When AlB2 (P6/mmm) (spin-orbit: if heavy) is calculated with r2SCAN, the phonon-limited resistivity at 300 K along the best direction in r2SCAN, with any correction for spin-orbit coupling is 3.55 μΩ cm, the ratio of the highest to the lowest resistivity by direction in r2SCAN, with any correction for spin-orbit coupling is 1.19, the phonon-limited resistivity at 77 K by Ziman's formula in r2SCAN, with any correction for spin-orbit coupling is 0.12 μΩ cm, the rise of the phonon-limited resistivity with temperature at 300 K in r2SCAN, with any correction for spin-orbit coupling is 0.550 % per K, the Drude lifetime of the electrons at 300 K in r2SCAN, with any correction for spin-orbit coupling is 14.6 fs and the plasma energy in r2SCAN, with any correction for spin-orbit coupling is 9.19 eV.
We ran r2SCAN+rVV10 on Mg$_{4}$VS$_{5}$ (I4/m) and found that its density is 2.98 g/cm³, its energy above competing phases is 29 meV/atom and its cohesive energy is 4.36 eV/atom.